Computed values

| compound | symmetry | method | electron effective mass [electron masses] |
|---|---|---|---|
| In2SeS | P63mc | LAK | 0.17 |
| Mg2CdHg2Te5 | I-4m2 | DFT-PBE | 0.07 |